Simulation summary

amorphous HfO2 with 6.7 OH/nm², reaction Hf(NMe2)4 → HfC8H24N4(H)* (in which the surface's O-H bond parts, with what it took from the surface in brackets; Hf(NMe2)4 = tetrakis(dimethylamido)hafnium) at a full inhibitor layer of butyltrihydroxysilane (bound by Si(nBu)(OH)3 + OH* → SiC4H11O3* + H2O; 4.2 per nm²), less one molecule per cell,, 1.19 nm² cell | optB88-vdW//r2SCAN+rVV10 (remark: not checked against measurements; from a constrained structure, not a true saddle; one patch of a glass that a learned potential made; the reference layer relaxed to a lower form) | ETS relative to the separated reactants -0.95 eV | reaction barrier from the adsorbed state 0.29 eV